| formula | case | functional | remark | deformation energy of the surface [eV] | deformation energy of the adsorbate [eV] | interaction energy of the deformed adsorbate and surface [eV] | nonlocal dispersion term of the adsorption energy [eV] |
|---|---|---|---|---|---|---|---|
| Ta(NMe2)5 adsorbed on Si(111), with one Cl on each top Si atom | coverage 0.87 per nm², intact | r²SCAN+rVV10 | the gap nearly closes, so it's sensitive to the cell and method | 0.00 | 0.06 | -0.64 | -0.53 |
| GaMe3 adsorbed on bare Ge(111), with adatoms and rest atoms (2×2) | coverage 0.60 per nm², intact | r²SCAN+rVV10 | at best metastable, as a reacted form is lower in r2SCAN+rVV10 | 0.06 | 0.29 | -1.20 | -0.31 |